HSE06 hybrid DFT run on trigonal Hg3S2Te (space group #156), fixed Cd3S2Te cell finished: calculated E_gap = 0.00 eV
DFT (PBE) run on tetragonal GeHf5N8 (space group #82) (remark: without LO-TO splitting) finished: maximum zone-center phonon frequency (no LO-TO splitting) = 779 1/cm
PBE+D3(BJ) run on trigonal HfTiVTe6 (space group #156), fixed HfZrVTe6 cell finished: near-Fermi-level density of states (DOS, window half-width ≈ 0.2 eV) = 0.535 states/eV per atom, spin polarization near EF = 39.70 %, maximum site-projected spin moment = 1.348 μB
DFT (PBEsol) run on rhombohedral Bi2FeAlO6 (space group #146), +4.5% shear deformation between [1-100] and [0001] finished: net spin moment = 0.50 μB/atom
DFT (PBE) run on orthorhombic ordered Mg0.5Zn0.5S0.75Se0.25 (space group #38), +2% equibiaxial strain in (100) finished: cell length a = 3.921 angstrom, cell length b = 8.149 angstrom, unit cell dimension c = 11.54 angstrom, density = 3.193 g/cc, average distance from each atom to its closest neighbor = 2.432 angstrom, shortest S–X distance (X in the first shell) = 2.396 angstrom
SevenNet-l3i5 (machine-learned potential) run on rhombohedral ordered GaP0.875As0.125 (space group #146), -1% equibiaxial strain in (0001) finished: elastic strain energy = 1.479 meV per atom, mean in-plane stress σ∥ (positive = tensile) = -1.227 GPa
DFT (PBEsol) run on CaS3 (space group Pmm2), at 2 GPa (remark: doubtful: the k-mesh, or the interpolation on it, may be too coarse) finished: cell length a = 4.163 angstrom, cell length b = 5.072 angstrom, unit cell dimension c = 3.799 angstrom, density = 2.821 g/cc, average distance from each atom to its closest neighbor = 2.451 angstrom, shortest Ca–X distance (X in the first shell) = 2.783 angstrom
rigid-ion Morse (force field) run on cubic SrTiO3, +2.4% equibiaxial strain in (110) finished: elastic strain energy = 14.55 meV per atom, mean in-plane stress σ∥ (positive = tensile) = 7.747 GPa